rhombohedral CrLaO3 by r²SCAN+U -> thermal-conductivity-weighted median phonon mean free path Λ_50 at 600 K (Boltzmann transport, r2SCAN with Hubbard U) 1.5 nm, four-phonon scattering fraction for heat-carrying modes at 600 K from the Boltzmann transport equation with r2SCAN+U 24.6 %